Computed values

Within ωB97M-V//ωB97X-D3(BJ), the gas-phase protolysis TaI5 + (CH3)2NNH2 → Ta(CH3N(CH3)NH)I4 + HI (remark: this method missed its lab check on activation energies) is found to have a 298 K enthalpy of the transition structure for elementary step 2 of 2 on the singlet PES relative to infinitely separated reactants of -38.3 kJ/mol.

Within PBE0-D3(BJ)//ωB97X-D3(BJ), gas-phase ligand exchange between BBr₃ and Al(CH₃)₂Cl to form BBr₂Cl and Al(CH₃)₂Br (remark: not checked against measurements) is found to have a 298 K enthalpy of the transition structure for elementary step 1 of 2 on the singlet PES relative to infinitely separated reactants of -24.3 kJ/mol.

the gas-phase oxidative-addition pathway from RhCl₃ + Si₂H₆ to Rh(SiH₃)₂Cl₃ was studied in r2SCAN-D4//ωB97X-D3(BJ) (remark: the same calculation in ωB97M-V missed its lab check on activation energies; a ground state's spin is unsure; one step's saddle wasn't found in DFT), where its H(TS) − H(separated reactants) at 298 K for triplet step 2 of 2 equals -120.0 kJ/mol.

Within r2SCAN-D4//ωB97X-D3(BJ), the gas-phase protolysis Mo((CH3)3CN)2Cl2 + N2H4 → Mo((CH3)3CN)2(NH2NH)Cl + HCl (remark: the same calculation in ωB97M-V missed its lab check on activation energies) is found to have a 298 K enthalpy of the transition structure for elementary step 2 of 2 on the singlet PES relative to infinitely separated reactants of 20.3 kJ/mol.